Computed values

Task: estimate the CCSD(T)//ωB97X-D3(BJ) result for the metathesis reaction GaH(CH$_{3}$)$_{2}$ + SiH$_{4}$ → GaH$_{2}$(CH$_{3}$) + SiH$_{3}$CH$_{3}$ in the gas phase (remark: not checked against measurements).
Answer: H(products) − H(reactants) at 298 K -3.0 kJ/mol

Task: estimate the rev-vdW-DF2 result for the dissociation of adsorbed Rh(CH$_{2}$CHCH$_{2}$)(CO)$_{2}$ into adsorbed Rh(CH$_{2}$CHCH)(CO)$_{2}$ and H on O-precovered Rh(111) (7.9 O atoms per nm²) (1.01 nm² cell) (remark: this method missed its lab check on clean surfaces' barriers; the layer rearranges into a higher form than its reference, and a lower one may exist; the barrier may be too high, as the path starts above the reactants' lowest state; the search may have missed a lower arrangement of the layer).
Answer: activation energy from the adsorbed reactant 1.60 eV

Task: estimate the RPBE on r²SCAN geometries result for one impact of a neutral 50 eV Ar atom on Mo(110), with half a layer of O in threefold hollows (2×1) (incident at 75° from the normal, on a line that passes 1.74 Å from O 1.1 Å above the top and 1.92 Å from O 1.1 Å above the top, slab at 0 K) (remark: not checked against measurements; one trajectory, not a mean).
Answer: total-energy difference, final state (relaxed slab, departed species at rest) minus initial state (undisturbed slab, free projectile) 0.36 eV

Task: estimate the r²SCAN with HSE06 band edges result for B on Al's site in InAl3P4 (P-43m) (an ordered alloy, in the growth that favours it most, with chemical potentials relative to the elements of -0.26 eV for B and -0.79 eV for Al) (remark: not checked against measurements).
Answer: E$_{f}$(q = +2, E$_{F}$ = E$_{VBM}$) 2.17 eV, E$_{f}$(q = 0, E$_{F}$ = E$_{VBM}$) 1.64 eV and formation energy with the Fermi level at midgap 1.64 eV